{"formula": "CaSiN2", "sg": "Pna21, #33", "xc": "r2SCAN+rVV10", "ΔH_f [eV atom⁻¹]": -1.5}
{"formula": "Rh2YB2C", "sg": "I4/mmm, #139", "xc": "r2SCAN", "ΔH_f [eV atom⁻¹]": -0.7}
{"formula": "GaZn2Li", "sg": "Fm-3m, #225", "xc": "r2SCAN", "ΔH_f [eV atom⁻¹]": -0.1}
{"formula": "PtPbF4", "sg": "I4/mcm, #140", "xc": "r2SCAN+rVV10", "ΔH_f [eV atom⁻¹]": -1.9}